AlO3Ru (No. 15); r2SCAN meta-GGA; max. atomic moment: 0.86 μB; magnetisation μ_0M: 0.00 T; absolute value of the spin polarization at E_F: 0.00 %
NaCa3RuO6 (R-3c), start: r²SCAN; DFT (r²SCAN); energy gap E_g of the r²SCAN calculation used as input to G₀W₀: 1.50 eV
AlOs3Tc4 (No. 51); r2SCAN meta-GGA; V/N: 14 Å3/atom
GeMn2Se5 (No. 2); r²SCAN+rVV10; enthalpy of formation: -0.5 eV/atom